crystal & symmetry & functional & remark & average distance from the Ti site to its 7 nearest neighbors [angstrom] \\
\hline
TiO2-II & Pbcn & DFT (PBE) & doubtful: the result may have an error that comes from the set-up or the analysis & 2.157 \\
monoclinic ordered Ti0.5Zr0.5O2 & P21, No. 4 & DFT (PBE) & - & 2.071 \\